Calculated properties

1. wurtzite GaN with Ca on 4.17% of the cation sites and Nb on 2.08% of the cation sites, stress-free, one quasi-random Ga45Ca2NbN48 cell: HSE06 hybrid DFT (remark: this method missed its lab check) calculated energy band gap (counting any defect levels) 3.08 eV